The Nb-Sr pair ($\mathrm{Nb_{Hf}}$–$\mathrm{Sr_{Hf}}$) in baddeleyite-type HfO$_{2}$ (charge -2, spin 1/2, about C1 symmetry, nucleus: O with 3 Hf at 2.06 to 2.31 Å and 1 Nb at 2.32 Å, 2.32 Å from the atom with the most spin) was studied in r²SCAN on HSE06 geometries (remark: the sign means little, as η is near 1), where its e²qQ/h for ¹⁷O equals 1.12 MHz.